Computed values

Sc5CN4 (space group I4/m) by r2SCAN → product λ⟨ω²⟩ of EPC constant and mean square phonon frequency in r2SCAN, with any SOC correction 513 meV², ω$_{log}$ (r2SCAN, with any SOC correction) 43.7 meV
NaReF$_{6}$ (space group P4$_{2}$/mcm, #132) by r2SCAN → shear modulus G 7 GPa, tensile modulus 19 GPa
CaY2Pd3Al3 (space group Amm2) by r2SCAN+rVV10 → average volume per atom 19.8 Å^3/atom
GaAlSeS$_{2}$ (space group Cc, #9) by r2SCAN → magnetic moment 0.00 μB per atom
CeCr$_{2}$Si$_{2}$C (space group P4/mmm, #123), (001) face by r2SCAN → surface formation energy 1.63 J m-2
BiGeTe$_{3}$ (space group P$\bar{3}$1m, #162), gap: own, wavelength: 589, thickness: 500 by r2SCAN+rVV10 with independent particles and r2SCAN+rVV10's gap → polarization-dependent absorption edge shift 0.33 eV, abs. coeff. (589 nm) 49.73 per μm, maximum theoretical power conversion efficiency (PCE) of a solar absorber layer 500 nm thick 11.1 %, ε$_{∞}$ (IPA) 16.67
Ba$_{3}$Lu$_{4}$O$_{9}$ (space group R3, #146) by r2SCAN → κ$_{lat}$ along the a axis at 300 K from the phonon Boltzmann equation in r2SCAN 1.51 W/(m·K), b-axis lattice thermal conductivity at 300 K from the Boltzmann transport equation with r2SCAN 1.51 W/(m·K), lattice thermal conductivity along the c axis at 300 K (BTE, r2SCAN) 1.62 W/(m·K), κ-weighted median phonon MFP (r2SCAN, BTE, 300 K) 6.3 nm, isotropic average of the lattice thermal conductivity tensor at 300 K without isotopic disorder (phonon Boltzmann equation, r2SCAN meta-GGA) 1.55 W/(m·K), four-phonon contribution to the total scattering rate of heat-carrying phonons at 300 K (BTE, r2SCAN) 8.5 %
Mn$_{3}$Pd$_{20}$P$_{6}$ (space group Fm$\bar{3}$m, #225) by r2SCAN, with independent particles → k$_{film}$(365 nm) 2.25, optical constant n of the film at a wavelength of 365 nm 2.20